DFT results

[r2SCAN+rVV10] rhombohedral Al₂O₃(011̄2)/tetragonal MoO₂(001) (remark: this method missed its lab check): static dielectric constant ε_⊥ of the film perpendicular to its plane = 9.90
[r2SCAN+rVV10] Fd-3m C(100) on P42/mnm MoO2(001) (remark: this method missed its lab check): static dielectric constant ε_⊥ of the film perpendicular to its plane = 5.80